DFT results

Task: estimate the hybrid DFT (HSE06) result for a substitutional Co dopant in α-germanium (at the measured lattice, charge -2, spin 3/2, about Td symmetry, nucleus: Ge with 4 Ge at 2.45 to 2.46 Å, 8.01 Å from the atom with the most spin, mean of 12 alike) (remark: the isotropic part lacks core polarization).
Answer: ⁷³Ge hyperfine principal value A1 (ordered by increasing magnitude) -1.21 MHz, ⁷³Ge principal hyperfine coupling constant of intermediate magnitude -1.22 MHz and ⁷³Ge A-tensor eigenvalue of largest magnitude -1.43 MHz